## cubic Zr$_{4}$BN$_{3}$ (Pm-3m)
anisotropic Eliashberg theory in r2SCAN results
r2SCAN superconducting critical temperature from the anisotropic Eliashberg equations with any spin–orbit coupling (SOC) correction applied: 6.0 K

## Cu3AsSeS3 (Cm)
r2SCAN meta-GGA results
V/N: 18.9 Å³/atom

## tetragonal Cu$_{2}$MgSnS$_{4}$ (copper magnesium tin sulfide) (I-42m), temperature: 300, grain: 20
Boltzmann equation in PET-MAD, on a structure that the potential relaxed and DFT didn't results
κ$_{C}$/(κ$_{P}$ + κ$_{C}$) at 300 K (phonon BTE, ML potential): 3.44 %
4-phonon scattering normalised by total scattering for heat-transporting modes at 300 K (phonon Boltzmann equation, MLFF): 19.1 %
thermal-conductivity-weighted median phonon mean free path at 300 K from the BTE with a machine-learning interatomic potential: 113.3 nm
MLIP lattice thermal conductivity in the a direction at 300 K from the phonon BTE: 4.52 W/mK
BTE-calculated LTC along the b axis at 300 K using a machine-learning force field (MLFF): 4.52 W/mK
lattice thermal conductivity along the c axis at 300 K (BTE, MLIP): 4.72 W/mK

## tetragonal Ti$_{5}$Ir$_{3}$ (P4/mmm)
r2SCAN meta-GGA results
formation energy: -0.81 eV atom⁻¹